First-principles data

NaCaHI (No. 129) | the learned potential PET-MAD, at its own relaxed structure and not DFT's | MLIP-relaxed volume: 29.69 Å^3/atom | MLIP formation energy (MLIP-relaxed structures): -0.942 eV per atom | MLIP energy above competing phases (MLIP-relaxed structures): 56 meV atom⁻¹
Ti₃Mo₃Ir₂ (No. 155) | DFT (LDA) | V/N: 14.7 Å^3/atom